Simulation summary

When a zinc-on-aluminum substitution (Zn_Al) in rhombohedral lanthanum aluminum oxide (energetically preferred configuration in each charge state) is calculated with DD-r2SCAN (remark: rough, as the host's stress is far from linear; not checked against measurements), the lowest eigenvalue of the elastic dipole tensor in charge state -1, with the Fermi level at the VBM (positive for lattice expansion) is 11.1 eV, the median eigenvalue of Pij for q = -1 and EF = Ev (positive = lattice expansion) is 12.8 eV and the largest principal elastic dipole component, q = -1, Fermi level referenced to and set at the VBM (positive sign for lattice dilation) is 12.8 eV.

When a complex of a germanium-on-aluminum substitution and a nitrogen-on-oxygen substitution (Ge_Al–N_O) in alpha-aluminium oxide in R-3c (energetically preferred configuration in each charge state) is calculated with DFT (r2SCAN) (remark: the pair may not be bound; not checked against measurements), the lowest eigenvalue of the elastic dipole tensor in charge state -2, with the Fermi level at the VBM (positive for lattice expansion) is 7.9 eV, the median eigenvalue of Pij for q = -2 and EF = Ev (positive = lattice expansion) is 34.5 eV and the largest principal elastic dipole component, q = -2, Fermi level referenced to and set at the VBM (positive sign for lattice dilation) is 37.6 eV.

When a complex of an oxygen-on-phosphorus substitution and a silicon-on-indium substitution (O_P–Si_In) in zinc-blende indium(III) phosphide in F-43m (energetically preferred configuration in each charge state) is calculated with hybrid DFT (HSE06), the lowest principal value of the force dipole tensor at defect charge q = 0 (positive when it dilates the crystal) is -19.9 eV, the middle principal value of the elastic dipole tensor Pij at q = 0 (positive = expands the crystal) is -17.8 eV and the maximum eigenvalue of the elastic dipole tensor Pij for q = 0 (positive = expansive) is -5.3 eV.

We ran DD-r2SCAN on an oxygen-on-antimony substitution (O_Sb) in gallium(III) antimonide-I (energetically preferred configuration in each charge state) (remark: not checked against measurements) and found that its lowest eigenvalue of the elastic dipole tensor in charge state +1, with the Fermi level at the VBM (positive for lattice expansion) is -11.8 eV, its median eigenvalue of Pij for q = +1 and EF = Ev (positive = lattice expansion) is -11.8 eV and its largest principal elastic dipole component, q = +1, Fermi level referenced to and set at the VBM (positive sign for lattice dilation) is 0.8 eV.

When a complex of a substitutional tellurium dopant and the vacancy (Te_Si–V_Si) in diamond cubic elemental silicon (energetically preferred configuration in each charge state) is calculated with DD-r2SCAN, the lowest eigenvalue of the elastic dipole tensor in charge state +1, with the Fermi level at the VBM (positive for lattice expansion) is -14.0 eV, the median eigenvalue of Pij for q = +1 and EF = Ev (positive = lattice expansion) is 1.8 eV and the largest principal elastic dipole component, q = +1, Fermi level referenced to and set at the VBM (positive sign for lattice dilation) is 5.9 eV.

When an iron interstitial defect (Fe_i) in periclase (magnesia) (in the energetically most favorable arrangement on its migration route) is calculated with DFT (r2SCAN) (remark: a rival form or path lies close; the supercell may bias an open shell's anisotropy; not checked against measurements), the lowest eigenvalue of the elastic dipole tensor in charge state +2, with the Fermi level at the VBM (positive for lattice expansion) is 14.3 eV, the median eigenvalue of Pij for q = +2 and EF = Ev (positive = lattice expansion) is 30.8 eV and the largest principal elastic dipole component, q = +2, Fermi level referenced to and set at the VBM (positive sign for lattice dilation) is 34.2 eV.

When a complex of a calcium-on-hafnium substitution and a titanium-on-hafnium substitution (Ca_Hf–Ti_Hf) in monoclinic hafnium dioxide (energetically preferred configuration in each charge state) is calculated with DD-r2SCAN (remark: the pair may not be bound; the supercell may bias an open shell's anisotropy; not checked against measurements), the lowest eigenvalue of the elastic dipole tensor in charge state -3, with the Fermi level at the VBM (positive for lattice expansion) is 7.6 eV, the median eigenvalue of Pij for q = -3 and EF = Ev (positive = lattice expansion) is 9.2 eV and the largest principal elastic dipole component, q = -3, Fermi level referenced to and set at the VBM (positive sign for lattice dilation) is 21.9 eV.

We ran DD-r2SCAN on a rhenium-on-silicon substitution (Re_Si) in 4H-carborundum (energetically preferred configuration in each charge state) (remark: not checked against measurements) and found that its lowest eigenvalue of the elastic dipole tensor in charge state -1, with the Fermi level at the VBM (positive for lattice expansion) is 10.0 eV, its median eigenvalue of Pij for q = -1 and EF = Ev (positive = lattice expansion) is 10.0 eV and its largest principal elastic dipole component, q = -1, Fermi level referenced to and set at the VBM (positive sign for lattice dilation) is 13.3 eV.

When a complex of a substitutional aluminum dopant and a substitutional tin dopant (Al_C–Sn_C) in cubic diamond (carbon) (energetically preferred configuration in each charge state) is calculated with DD-r2SCAN (remark: the pair may not be bound), the lowest eigenvalue of the elastic dipole tensor in charge state -1, with the Fermi level at the VBM (positive for lattice expansion) is 54.1 eV, the median eigenvalue of Pij for q = -1 and EF = Ev (positive = lattice expansion) is 75.5 eV and the largest principal elastic dipole component, q = -1, Fermi level referenced to and set at the VBM (positive sign for lattice dilation) is 88.2 eV.

We ran DD-r2SCAN on a complex of a nitrogen-on-oxygen substitution and a sodium interstitial defect (N_O–Na_i) in α-quartz silicon dioxide (energetically preferred configuration in each charge state) (remark: the supercell may bias an open shell's anisotropy; not checked against measurements) and found that its lowest eigenvalue of the elastic dipole tensor in charge state +1, with the Fermi level at the VBM (positive for lattice expansion) is 0.7 eV, its median eigenvalue of Pij for q = +1 and EF = Ev (positive = lattice expansion) is 2.5 eV and its largest principal elastic dipole component, q = +1, Fermi level referenced to and set at the VBM (positive sign for lattice dilation) is 8.5 eV.

When a complex of a tellurium-on-arsenic substitution and a gallium vacancy (Te_As–V_Ga) in CuAu-I ordered In0.5Ga0.5As (ordered phase of the alloy, minimum-energy defect configuration at each q) is calculated with DD-r2SCAN (remark: not checked against measurements), the lowest eigenvalue of the elastic dipole tensor in charge state -1, with the Fermi level at the VBM (positive for lattice expansion) is -3.5 eV, the median eigenvalue of Pij for q = -1 and EF = Ev (positive = lattice expansion) is 0.3 eV and the largest principal elastic dipole component, q = -1, Fermi level referenced to and set at the VBM (positive sign for lattice dilation) is 0.9 eV.

When a complex of a zinc-on-copper substitution and a hydrogen interstitial defect (Zn_Cu–H_i) in cubic dicopper oxide in Pn-3m (energetically preferred configuration in each charge state) is calculated with hybrid DFT (HSE06) (remark: not checked against measurements), the lowest principal value of the force dipole tensor at defect charge q = 0 (positive when it dilates the crystal) is 2.8 eV, the middle principal value of the elastic dipole tensor Pij at q = 0 (positive = expands the crystal) is 3.2 eV and the maximum eigenvalue of the elastic dipole tensor Pij for q = 0 (positive = expansive) is 5.3 eV.